orthorhombic Cu-Ni-Au-In compound CuNi2AuIn2 (Cmmm, #65), ε = +3% along [001], all other strain components zero by r²SCAN -> average nearest-neighbor distance 2.605 angstrom, min. Au–1NN distance 2.565 angstrom, longest Au–neighbour distance in the first coordination sphere 3.584 angstrom
hexagonal Ge2Sb2Te5, +3% shear deformation between [1-100] and [0001] by r²SCAN+rVV10 -> average nearest-neighbor distance 2.928 angstrom, min. Sb–1NN distance 2.993 angstrom, longest Sb–neighbour distance in the first coordination sphere 3.168 angstrom